ordered inverse spinel zinc orthostannate (P4122), Ar_i / DD-RSH-CAM / d_NN(Ar–O) at q = 0: 2.31 Å